Calculations on PaN [P6<sub>3</sub>mc] with revTPSS yield a ΔH<sub>f</sub> of -1.09 eV/atom. Calculations on Fe4Ni [Fmmm] with PBEsol yield a ΔH<sub>f</sub> of 0.02 eV/atom. With PBEsol, we obtain for ScZnInO<sub>4</sub> [R3m] a ΔH<sub>f</sub> of -2.25 eV/atom. Calculations on Sr<sub>3</sub>CoAlO<sub>6</sub> [R-3c] with PBE+U yield a ΔH<sub>f</sub> of -2.80 eV/atom. Calculations on Al4AsSb3 [I-42m] with PBE+D3(BJ) (remark: doubtful: it includes the strain energy of another functional's geometry) yield a ΔH<sub>f</sub> of -0.16 eV/atom. With optB86b-vdW, we obtain for ordered In<sub>0.25</sub>Ga<sub>0.75</sub>Se<sub>0.75</sub>S<sub>0.25</sub> [P3m1] (remark: doubtful: it includes the strain energy of another functional's geometry) a ΔH<sub>f</sub> of -0.56 eV/atom. With PBEsol, we obtain for InVO<sub>4</sub> [Cmmm] a ΔH<sub>f</sub> of -1.95 eV/atom. Calculations on ordered Hf<sub>0.5</sub>Zr<sub>0.5</sub>O<sub>2</sub> [P-4m2] with PBE yield a ΔH<sub>f</sub> of -3.42 eV/atom. Calculations on β-LiAsSe<sub>2</sub> with PET-OMAD-S (machine-learned potential) yield a ΔH<sub>f</sub> of -0.56 eV/atom. With PBE, we obtain for Mn<sub>2</sub>IrPd [P4/mmm] (remark: not the ground state; doubtful) a ΔH<sub>f</sub> of -0.14 eV/atom. With PBE+D3(BJ), we obtain for Ga<sub>2</sub>Se<sub>2</sub>Te [R-3m] a ΔH<sub>f</sub> of -0.35 eV/atom. Calculations on Mg<sub>3</sub>Se<sub>2</sub>Te [P3m1] with PBEsol yield a ΔH<sub>f</sub> of -1.06 eV/atom. With PBEsol, we obtain for HfZr3Se8 [I-42m] (remark: doubtful: it includes the strain energy of another functional's geometry) a ΔH<sub>f</sub> of -1.08 eV/atom. Calculations on orthorhombic As2BiI2Nb [Imm2] with PBEsol yield a ΔH<sub>f</sub> of -0.21 eV/atom. With PET-OMAD-S (machine-learned potential), we obtain for ordered Zr<sub>0.5</sub>Ti<sub>0.5</sub>Si [Pmmn] a ΔH<sub>f</sub> of -0.63 eV/atom. Calculations on V2H [C2/m] with PET-OMAD-S (machine-learned potential) yield a ΔH<sub>f</sub> of -0.20 eV/atom. With r²SCAN+SOC, we obtain for CdZnSSe [R3m] a ΔH<sub>f</sub> of -0.84 eV/atom. With WC, we obtain for a sheet of BiSbBr6 a ΔH<sub>f</sub> of -0.89 eV/atom. Calculations on VCuBr2F [P2/m] with LDA yield a ΔH<sub>f</sub> of -1.07 eV/atom. Calculations on W<sub>3</sub>GaN [Pm-3m] with PET-OMat-S (machine-learned potential) yield a ΔH<sub>f</sub> of 0.12 eV/atom. With PBEsol, we obtain for TiTaAl<sub>2</sub> [Amm2] a ΔH<sub>f</sub> of -0.32 eV/atom. With PW91, we obtain for Sr2ZrHfO6 [P4/mmm] (remark: doubtful: it includes the strain energy of another functional's geometry) a ΔH<sub>f</sub> of -3.47 eV/atom. With PET-OMat-S (machine-learned potential), we obtain for Sr<sub>2</sub>CoWS<sub>6</sub> [Fm-3m] a ΔH<sub>f</sub> of -0.86 eV/atom. Calculations on CdSnO2 [P4/nmm] with rSCAN (remark: doubtful: it includes the strain energy of another functional's geometry) yield a ΔH<sub>f</sub> of -1.06 eV/atom.